At the GGA-PBEsol level, BiCoO3 (R3c) (+1% biaxial strain in the (0001) plane) shows an energy relative to the unstrained cell of 2.041 meV/atom and a mean in-plane stress, positive in tension of 3.277 GPa.
According to Stillinger-Weber (force field), Zn5STe4 (R3m) (+1.2% biaxial strain in the (0001) plane) has an energy relative to the unstrained cell of 2.891 meV/atom and a mean in-plane stress, positive in tension of 1.403 GPa.
According to PET-MAD-S 1.6 (machine-learned potential), zinc-blende ZnS (+0.5% uniaxial strain parallel to [110]) has an energy relative to the unstrained cell of 0.149 meV/atom and a uniaxial stress, positive in tension of 0.476 GPa.
According to SevenNet-0 (machine-learned potential), Ni2TaHf2Si3 (Cm) (biaxially strained by -2.4% in the (001) plane, cell otherwise fixed) has an energy relative to the unstrained cell of 23.44 meV/atom and a mean in-plane stress, positive in tension of -11.31 GPa.
At the SevenNet-l3i5+D3(BJ) (machine-learned potential) level, a freestanding sheet of InTeI (+3% uniaxial strain along the shortest lattice vector) shows an energy relative to the unstrained cell of 1.869 meV/atom and a uniaxial stress, positive in tension of 0.421 N/m.
According to SevenNet-l3i5 (machine-learned potential), NiPtTi2Si2 (Pmn21) (biaxially strained by +1.5% in the (010) plane, cell otherwise fixed) has an energy relative to the unstrained cell of 7.591 meV/atom and a mean in-plane stress, positive in tension of 5.547 GPa.
According to GFN1-xTB (tight binding), ordered Si0.5Ge0.5 (Pmm2) ((001)-plane biaxial strain: +1.5%) has an energy relative to the unstrained cell of 3.654 meV/atom and a mean in-plane stress, positive in tension of 1.655 GPa.
At the MACE-MPA-0 (machine-learned potential) level, AlInO3 (R32) ((11-20)-plane biaxial strain: +0.8%) shows an energy relative to the unstrained cell of 1.246 meV/atom and a mean in-plane stress, positive in tension of 2.332 GPa.
According to MACE-MPA-0 (machine-learned potential), double perovskite Cs2AgInF6 (Fm-3m) (-1.5% uniaxial strain along [001]) has an energy relative to the unstrained cell of 0.282 meV/atom and a uniaxial stress, positive in tension of -0.324 GPa.
According to GGA-PBEsol, tetragonal perovskite barium titanate (biaxially strained by +2% in the (110) plane, cell otherwise fixed) has an energy relative to the unstrained cell of 9.007 meV/atom and a mean in-plane stress, positive in tension of 5.804 GPa.
According to PET-OMat-S+D3(BJ) (machine-learned potential), Ca2SeSO6 (Pmn21) (biaxially strained by +3.6% in the (001) plane, cell otherwise fixed) has an energy relative to the unstrained cell of 13.58 meV/atom and a mean in-plane stress, positive in tension of 3.933 GPa.
According to PET-OMat-S (machine-learned potential), WNbTaC3 (P3m1) ((0001)-plane biaxial strain: -1.5%) has an energy relative to the unstrained cell of 7.818 meV/atom and a mean in-plane stress, positive in tension of -7.702 GPa.
According to GFN1-xTB (tight binding), Ti4C3N (R-3m) ((0001)-plane biaxial strain: +1.5%) has an energy relative to the unstrained cell of 6.508 meV/atom and a mean in-plane stress, positive in tension of 6.806 GPa.
According to DFT-LDA, GaInO3 (R3c) ((11-20)-plane biaxial strain: +0.8%) has an energy relative to the unstrained cell of 1.262 meV/atom and a mean in-plane stress, positive in tension of 2.292 GPa.
According to PET-OMat-S (machine-learned potential), OsMgSr2O6 (Fm-3m) (shear strain of +6.75% between the [110] and [001] directions) has an energy relative to the unstrained cell of 7.387 meV/atom and a shear stress of 4.458 GPa.
At the GGA-PBEsol level, ordered ZnS0.1Se0.8Te0.1 (Cm) ((001)-plane biaxial strain: -3%) shows an energy relative to the unstrained cell of 16.02 meV/atom and a mean in-plane stress, positive in tension of -3.690 GPa.